First-principles data

vacuum-separated ZrO2 (-111) slab containing 5 cation layers and constructed from the monoclinic structure (space group P21/c), 1 HF adsorbed on each surface per 44 Å² cell; r²SCAN+rVV10 (remark: the same calculation in HSE06 missed its lab check; sensitive to the arrangement of H; the k-mesh can miss a band edge); ionisation energy (from the bulk band edge, mean of both faces): 6.75 eV
a free-standing (100) film of 8 cation layers cut from non-polar orthorhombic (Pbcn) HfO2, indexed on a 4.9 × 5.7 × 5.2 Å cell, bare; one-shot HSE06 on r²SCAN+rVV10 orbitals and geometries (remark: not checked against measurements; the k-mesh can miss a band edge); ionisation energy (mean of both faces): 8.46 eV; electron affinity (mean of both faces): 2.84 eV; calculated band gap (counting any surface states): 5.6 eV
polar o-phase (Pca21) Hf0.5Zr0.5O2 (010) film with 4 layers of metal ions and vacuum on both sides, bare faces, alternately stacked Hf and Zr planes, polar direction parallel to c; r²SCAN+rVV10 (remark: not checked against measurements; the k-mesh can miss a band edge); ionisation energy (mean of both faces): 7.41 eV; electron affinity (mean of both faces): 3.23 eV; calculated band gap (counting any surface states): 4.2 eV
unsupported (001) slab of rutile TiO2 (space group P42/mnm) containing 5 cation layers, clean slab; HSE06 on r²SCAN+rVV10 geometries (remark: this method missed its lab check; the k-mesh can miss a band edge); ionisation energy (from the bulk band edge, mean of both faces): 6.24 eV
free-standing (001) nanosheet of β-Ga2O3 (C2/m) containing 6 layers of cations, 2×1 slab with H2O adsorbed on both sides, 1 per 37 Å² on each, indexed to a 12.2 × 3.0 × 5.8 Å cell; one-shot HSE06 on r²SCAN+rVV10 orbitals and geometries (remark: this method missed its lab check; sensitive to the arrangement of H; the k-mesh can miss a band edge); ionisation energy (from the bulk band edge, mean of both faces): 7.97 eV
a free-standing (100) film of 5 cation layers cut from cubic (fluorite, Fm-3m) CeO2, bare; one-shot HSE06 on r²SCAN+rVV10 orbitals and geometries (remark: not checked against measurements; the k-mesh can miss a band edge); ionisation energy (mean of both faces): 7.76 eV